First-principles data

Pd_i diffusion in zirconium boride (ZrB2) [P6/mmm, no. 191] was studied in optB86b-vdW on r²SCAN geometries (remark: not checked against measurements; may not be converged with the cell's size), where its transition-state solution energy of Pd, highest saddle, vs. elemental bulk Pd equals 10.82 eV.